Calculated properties

| Formula | Space group | Case | lab value | Method | Remark | Result |
|---|---|---|---|---|---|---|
| NbFeSr<sub>2</sub>O<sub>6</sub> | Fm-3m, No. 225 | - | band gap = 2.06 eV (cubic double perovskite) | revTPSS | not the ground state; doubtful: the gap is so narrow that the bands may be crossed or inverted | computed band gap 0.12 eV |
| 8H-SiC | P63mc | +3% uniaxial strain along [1-100] | - | r²SCAN | - | mean transverse strain -0.381 % |
| CaLaAgCu | F-43m | - | - | HSE12 | - | computed band gap 0.00 eV |
| AlSc<sub>5</sub>N<sub>6</sub> | Pmmm, No. 47 | - | - | PET-OMAD-S (machine-learned potential) | without LO-TO splitting | highest zone-center phonon 699 cm-1 |
| Cd4SSeTe2 | I-42m | keeping the Hg4SSeTe2 lattice | - | HSE06 | - | computed smallest direct gap 1.308 eV |
| NiC<sub>2</sub>N<sub>2</sub>SeS | Cm, No. 8 | uniaxial strain ∥ [010]: +3% | - | r²SCAN | - | magnetic moment 0.29 μB/atom |
| AlSi | P2<sub>1</sub>/m, No. 11 | - | - | r²SCAN | - | formation energy 0.27 eV/atom |
| Al<sub>3</sub>Fe<sub>2</sub>Mn | P4/mmm, No. 123 | - | - | PBEsol | - | volume 11.8 Å³/atom |
| PdAu | Pmmn, No. 59 | using the AuCu cell parameters | - | LDA | - | density of states within about 0.2 eV of the Fermi level 0.795 states/eV per atom; mean Fermi velocity 3.976 10⁵ m/s |
| ZnAu<sub>2</sub>CdBa | F222, No. 22 | - | - | HSE06 | doubtful | density of states within about 0.4 eV of the Fermi level 0.425 states/eV per atom |
| In2GaAlAs4 | Pmm2 | - | - | HSE06 | - | computed band gap 1.08 eV |
| TiSe<sub>2</sub>Br<sub>2</sub> | C2/m, No. 12 | - | - | BEEF-vdW | - | volume 28.4 Å³/atom |